As measured, V2N (P-31m) has a density of 5.99 g/cm³ (specific gravity) and a = 4.917, c = 4.568 Å (β). DFT (r2SCAN) gives beta-divanadium nitride in #162 a crystal density of 6.210 g/cm^3, a mean NN distance of 1.983 Å, a lattice parameter a of 4.874 Å, a lattice constant c of 4.520 Å and an average distance between V and its 3 nearest neighbours of 1.983 Å.
DFT (r2SCAN) predicts that MoWSiGe$_3$ in #8 (2 + 2 superlattice) has a crystal density of 9.945 g/cm^3, a mean NN distance of 2.638 Å, a lattice parameter a of 8.091 Å, a cell parameter along the b axis of 4.659 Å, a lattice constant c of 9.314 Å and a conventional-cell β of 90.00 deg.
DFT (r2SCAN) gives TaWRh4Ni2 in Amm2 (1 + 1 superlattice) a crystal density of 13.74 g/cm^3, a mean NN distance of 2.631 Å, a lattice parameter a of 4.291 Å, a cell parameter along the b axis of 5.410 Å, a lattice constant c of 9.305 Å and an average distance between Ta and its 12 nearest neighbours of 2.679 Å.
DFT (r2SCAN) predicts that CdHgS$_2$ in #129 (4 + 4 superlattice) has a crystal density of 7.532 g/cm^3, a mean NN distance of 2.729 Å, a lattice parameter a of 3.862 Å, a lattice constant c of 22.30 Å, an average distance between Cd and its 6 nearest neighbours of 2.733 Å and an average distance between Hg and its 6 nearest neighbours of 2.767 Å.
DFT (r2SCAN) predicts that YScAu$_2$Cd$_2$ in #123 (1 + 1 superlattice) has a crystal density of 9.936 g/cm^3, a mean NN distance of 3.003 Å, a lattice parameter a of 3.683 Å, a lattice constant c of 9.271 Å, an average distance between Sc and its 10 nearest neighbours of 3.019 Å and an average distance between Y and its 10 nearest neighbours of 3.081 Å.
hybrid DFT (HSE06) gives K2Na2PoTe in P4/nmm (2 + 2 superlattice) a crystal density of 3.504 g/cm^3, a mean NN distance of 3.309 Å, a lattice parameter a of 5.099 Å, a lattice constant c of 16.79 Å, an average distance between Po and its 9 nearest neighbours of 3.497 Å and an average distance between Te and its 9 nearest neighbours of 3.455 Å.
DFT (r2SCAN) predicts that Nb$_2$Te$_2$S in #12 has a crystal density of 6.902 g/cm^3, a mean NN distance of 2.621 Å, a lattice parameter a of 14.97 Å, a cell parameter along the b axis of 3.463 Å, a lattice constant c of 10.28 Å and a conventional-cell β of 121.4 deg.
DFT-PBEsol gives Sr$_2$AgHgBi$_2$ in #156 (1 + 1 superlattice) a crystal density of 8.397 g/cm^3, a mean NN distance of 3.081 Å, a lattice parameter a of 5.009 Å, an average distance between Ag and its 3 nearest neighbours of 2.914 Å and an average distance between Hg and its 3 nearest neighbours of 3.006 Å.
DFT-PBEsol predicts that Zr$_3$Ti$_3$CN$_2$ in #157 (1 + 1 superlattice) has a crystal density of 5.897 g/cm^3, a mean NN distance of 2.148 Å, a lattice parameter a of 5.427 Å, a lattice constant c of 5.049 Å, an average distance between Zr and its 3 nearest neighbours of 2.254 Å and an average distance between Ti and its 3 nearest neighbours of 2.101 Å.
DFT (r2SCAN) gives Hf$_4$Cr$_2$ZnCd in #47 (2 + 2 superlattice) a crystal density of 11.47 g/cm^3, a mean NN distance of 2.799 Å, a lattice parameter a of 3.272 Å, a cell parameter along the b axis of 6.748 Å, a lattice constant c of 13.06 Å and an average distance between Zn and its 14 nearest neighbours of 3.091 Å.
DFT (r2SCAN) gives BaSrAg$_4$Al$_2$ in #12 (2 + 2 superlattice) a crystal density of 5.880 g/cm^3, a mean NN distance of 2.829 Å, a lattice parameter a of 12.11 Å, a cell parameter along the b axis of 4.334 Å, a lattice constant c of 15.29 Å and a conventional-cell β of 90.32 deg.
DFT (r2SCAN) gives Hf4Au2AlIn in P4/nmm (2 + 2 superlattice) a crystal density of 13.45 g/cm^3, a mean NN distance of 2.978 Å, a lattice parameter a of 4.284 Å, a lattice constant c of 16.81 Å, an average distance between Al and its 12 nearest neighbours of 2.980 Å and an average distance between In and its 12 nearest neighbours of 3.041 Å.
DFT (r2SCAN) predicts that Zr3Cd in Pm-3n has a crystal density of 7.246 g/cm^3, a mean NN distance of 2.890 Å, a lattice parameter a of 5.614 Å and an average distance between Cd and its 12 nearest neighbours of 3.138 Å.
DFT (r2SCAN) predicts that YNi$_2$SiGe in #28 (2 + 2 superlattice) has a crystal density of 6.705 g/cm^3, a mean NN distance of 2.455 Å, a lattice parameter a of 5.649 Å, a cell parameter along the b axis of 9.500 Å, a lattice constant c of 5.667 Å and an average distance between Ge and its 4 nearest neighbours of 2.372 Å.
DFT (r2SCAN) predicts that Cr$_3$Sn in #194 has a crystal density of 8.081 g/cm^3, a mean NN distance of 2.450 Å, a lattice parameter a of 5.546 Å, a lattice constant c of 4.238 Å and an average distance between Sn and its 12 nearest neighbours of 2.799 Å.
HSE06+D3 predicts that In$_2$H$_2$SeS in #1 (1 + 1 superlattice) has a crystal density of 3.970 g/cm^3, a mean NN distance of 1.969 Å, a lattice parameter a of 3.953 Å, a cell parameter along the b axis of 3.953 Å, a lattice constant c of 10.60 Å and an average distance between Se and its 3 nearest neighbours of 2.622 Å.